DFT results

Q: What does r2SCAN+rVV10 give for a surface Ir atom (bonded to 9 Ir, and to I of the adsorbate; 1.2 Å below the adsorbate-free surface's top heavy atom; one of 3 alike) beside intact adsorbed TiI4 on 0.25 ML O(fcc)/Ir(111)-(2×2) (θ = 0.98 nm⁻²) (remark: at best metastable, as a reacted form is lower; a bond of the surface opens)?
A: The smallest bond length d(Ir–Ir) is 2.67 Å, the largest bonded Ir–Ir distance is 2.78 Å and the interatomic distance of the Ir-I bond (substrate to adsorbate) is 2.76 Å.